Simulation summary

Crystal  Symmetry  Case  Functional  Remark  Energy of formation [eV]
Y6In2O  Fm-3m, cubic  neutral indium vacancy, 36-atom cell, μi = μi(pure element)  LDA  doubtful: it includes the strain energy of another functional's geometry  3.92
WMo3N2  P-4m2, tetragonal  neutral nitrogen vacancy (next to 2 Mo and 4 W), 24-atom cell, μi = μi(pure element)  GGA-PBEsol  -  0.91